DFT results

Si migration via O-Si⁴⁺-O at the Si(110)/SiO2 interface under +3.2% strain (model C, around site 1, Si-O-Si angles 123° and 144°) by r²SCAN (CP2K, relaxed, arrangements: 3) => E_form vs. the atom in crystalline Si 3.34 eV
Si(110)–SiO2 interface model D with Ge migrating via Si³⁺–O–Si⁴⁺ (crossing no. 28, θ(Si–O–Si) = 158°) by HSE06 => E_form vs. the atom in crystalline Si 4.39 eV, net energy change on hopping -0.170 eV, diffusion barrier 0.34 eV
P hopping along Si⁰-Si³⁺-O at a Si(110)/SiO2 interface, model C (entry 40: Si-Si 2.34 Å, Si-O-Si 140°) by HSE06 => E_form vs. the atom in crystalline Si 2.51 eV, net energy change on hopping 0.970 eV, diffusion barrier 1.60 eV
C hopping along O-Si⁴⁺-O at a Si(001)/SiO2 interface, model B (around 32: Si-O-Si 157° and 152°) at +4.0% strain by HSE06 (VASP, on a learned potential's structure, mesh: 2) => E_form vs. the atom in crystalline Si 3.80 eV
As migration along Si³⁺–O–Si³⁺ at a rough Si(001)/SiO2 interface (across site 21, Si–O–Si angle 146°) by PET-MAD (a learned potential, repeats: 2x2x1) => E_form vs. the atom in crystalline Si 3.96 eV
diffusion jump of S across Si(III)–O–Si(IV) unit 45 (Si–O–Si angle of 151°) at the interface of SiO2 with (111)-oriented silicon in model E by HSE06 => E_form vs. the atom in crystalline Si 1.13 eV, net energy change on hopping 0.580 eV, diffusion barrier 1.06 eV
Ga migration along the Si⁰–Si²⁺–O path at the Si(001)/SiO2 interface (model B, entry 34, Si–Si bond length 2.34 Å, Si–O–Si bond angle 145°) by r²SCAN (VASP, relaxed, repeats: 2x1x1, spin orbit: False) => E_form vs. the atom in crystalline Si 2.43 eV
K hopping along Si²⁺-O-Si⁴⁺ at a Si(001)/SiO2 interface, model A (across 15: Si-O-Si 142°) by HSE06 (VASP, on relaxed structures) => E_form vs. the atom in crystalline Si -6.48 eV
B migration along the Si⁰–Si²⁺–O path at the Si(001)/SiO2 interface (model B, entry 20, Si–Si bond length 2.36 Å, Si–O–Si bond angle 142°) by r²SCAN (CP2K, relaxed, force limit: 0.015) => E_form vs. the atom in crystalline Si 2.95 eV
Sb migration along the Si⁰–Si²⁺–O path at the Si(001)/SiO2 interface (model B, entry 62, Si–Si bond length 2.35 Å, Si–O–Si bond angle 160°) by HSE06 (CP2K, on relaxed structures) => E_form vs. the atom in crystalline Si 3.06 eV
Si hopping along Si⁰-C(for Si²⁺)-O at a Si(110)/SiO2 interface, model G (entry 40: Si-Si 2.35 Å, Si-O-Si 145°) at +1.0% strain by r²SCAN (VASP, on a learned potential's structure, mesh: 2) => E_form vs. the atom in crystalline Si 0.15 eV
O hopping along Si⁰-Si³⁺-O at a Si(111)/SiO2 interface, model E (entry 50: Si-Si 2.34 Å, Si-O-Si 136°) by r²SCAN (VASP, on a learned potential's structure) => E_form vs. the atom in crystalline Si -0.79 eV
Ar jump along Si(0)–Si(III)–O at the thick SiO2/Si(001) interface (structure F, entry 7, with a Si–Si distance of 2.35 Å and a Si–O–Si angle of 131°) by PET-MAD (a learned potential, repeats: 2x1x1) => E_form vs. the atom in crystalline Si -6.20 eV
hydrogen diffusion via the O–Si⁴⁺–O path around site 30 (∠Si–O–Si = 153° and 157°) in model B of the +1.0%-strained Si(001)/SiO2 interface by PET-MAD (a learned potential) => E_form vs. the atom in crystalline Si 0.14 eV
Al migration along the Si⁰–Si²⁺–O path at the Si(001)/SiO2 interface (model B, entry 34, Si–Si bond length 2.34 Å, Si–O–Si bond angle 145°) by HSE06 => E_form vs. the atom in crystalline Si 2.05 eV
Si³⁺–Si³⁺–O jump of Br in a-SiO2 with one V_O (entry 3, 2.32 Å Si–Si bond, 119° Si–O–Si angle) by HSE06 (CP2K, on relaxed structures) => E_form vs. the atom in crystalline Si -2.11 eV